Simulation summary

formula, case, theory, remark, ¹⁷O quadrupolar coupling constant C_Q [MHz], η (EFG)
a-InGaZnO4 at a low density of 4.75 g/cm³, "O atom (neighbours Ga at 1.82 Å (which has 3 O), Ga at 1.89 Å (4 O), In at 2.22 Å (5 O); 2.98 Å from the defect) at an O vacancy (charge +2; the missing O was bonded to 1 Ga and 2 Zn; nearest metals Ga at 2.5 Å, Zn at 2.8 Å, Zn at 2.9 Å, In at 3.0 Å and Ga at 3.7 Å)", LAK on r2SCAN geometries, such values missed their lab check; a learned potential made the glass, 4.96, 0.29